Computed values

| compound | symmetry | method | remark | ΔE relative to Cm [meV/atom] |
|---|---|---|---|---|
| WN | No. 62 | MS-PBEl | doubtful: it includes the strain energy of another functional's geometry | 176.3 |